DFT results

| Crystal | Space group | Method | Result |
|---|---|---|---|
| TiNaSbO5 | C2/c | r²SCAN | electrons per atom (filled shells, Ti 3d) 2.0; band centre from the valence band top (filled shells, Ti 3d) -2.68 eV; electrons per atom (filled shells, Sb 5s) 0.6; band centre from the valence band top (filled shells, Sb 5s) -7.74 eV; electrons per atom (filled shells, Sb 5p) 1.0; band centre from the valence band top (filled shells, Sb 5p) -4.42 eV |
| BiKPo2 | R-3m | r2SCAN+rVV10 | electrons per atom (filled shells, Po 6p) 4.6; band centre from the valence band top (filled shells, Po 6p) -1.30 eV |
| Ga2ZnMn3 | P4/mmm | r²SCAN | electrons per atom (filled shells, Ga 4p) 2.6; band centre from the Fermi level (filled shells, Ga 4p) -3.85 eV |
| Ga12PdPr2 | P4/nbm | r²SCAN | electrons per atom (filled shells, Ga 4p) 2.0; band centre from the Fermi level (filled shells, Ga 4p) -3.68 eV |
| Ca5Si7 | P-62m | r²SCAN | electrons per atom (filled shells, Si 3p) 3.4; band centre from the Fermi level (filled shells, Si 3p) -3.25 eV |
| AuPd5Mg6 | Cmmm | r²SCAN | electrons per atom (filled shells, Pd 4d) 9.7; band centre from the Fermi level (filled shells, Pd 4d) -3.16 eV; electrons per atom (filled shells, Au 5d) 9.8; band centre from the Fermi level (filled shells, Au 5d) -5.34 eV |
| Sc7Si2Te2 | Imm2 | r²SCAN | electrons per atom (filled shells, Sc 3d) 1.9; band centre from the Fermi level (filled shells, Sc 3d) -1.54 eV; electrons per atom (filled shells, Si 3p) 3.4; band centre from the Fermi level (filled shells, Si 3p) -2.46 eV; electrons per atom (filled shells, Te 5s) 1.7; band centre from the Fermi level (filled shells, Te 5s) -12.67 eV |
| KInSe2 | C2/c | r2SCAN+rVV10 | electrons per atom (filled shells, K 3p) 6.0; band centre from the valence band top (filled shells, K 3p) -13.16 eV; electrons per atom (filled shells, In 5s) 1.0; band centre from the valence band top (filled shells, In 5s) -5.56 eV; electrons per atom (filled shells, In 5p) 1.6; electrons per atom (filled shells, Se 4p) 4.8 |